DFT results

## Ag2HgGeO4 in Ama2
M05 results
calculated energy gap: 1.34 eV